1. YFeCrSi2 [I-4m2, #119]: r²SCAN (remark: doubtful) formation energy from the elements -0.5 eV per atom